At the DFT (PBE) level, orthorhombic Ir5CoAl6 (Cmmm, orthorhombic) (uniaxially strained by +1% along [100]) shows an average DOS within approximately ±0.4 eV of the Fermi level of 0.252 states/eV per atom, a DOS spin polarization near E_F of 24.85 %, a largest local spin magnetic moment μ_spin of 0.670 μB, a strain energy of 1.221 meV/atom and a uniaxial stress (tension positive) of 2.932 GPa. At the AM05 level, hexagonal HfSiO4 (P-6m2, hexagonal) ((0001)-plane biaxial strain: -4.5%, cell clamped out of plane) shows an electron effective mass of 0.69 m₀. At the DFT (PBE) level, Ge5Si9 (R3m) (-1.5% uniaxial strain along [0001]) shows a lattice parameter a of 3.941 Å, a lattice constant c of 66.39 Å, a calculated density of 3.436 g/cm3, a mean nearest-neighbour distance of 2.382 Å, a distance from silicon to the closest atom in its first coordination shell of 2.345 Å and a distance from Si to its farthest first-shell neighbor of 2.410 Å. According to PET-OMat-S (machine-learned potential), orthorhombic NaAs (P2_12_12_1, orthorhombic) (under an applied pressure of 1 GPa) has a V/N of 24.0 A^3/atom. At the DFT (PBE) level, zinc-blende ZnS (F-43m) shows an electron effective mass of 0.18 m₀. Experimentally, ZnS (F-43m) has an electron mass of 0.34 m_e (cubic). At the SevenNet-l3i5 (machine-learned potential) level, CrNbN2 (R-3m) (remark: without LO-TO splitting) shows a maximum zone-center phonon frequency (no LO-TO splitting) of 598 cm^-1. According to DFT-LDA, B2 TiRu has an average DOS within approximately ±0.2 eV of the Fermi level of 0.279 states/eV per atom. At the MACE-MPA-0 (machine-learned potential) level, hexagonal Cd2InGaO5 (P6_3/mmc, hexagonal) (+1.6% biaxial strain parallel to (10-10)) shows a V/N of 14.3 A^3/atom.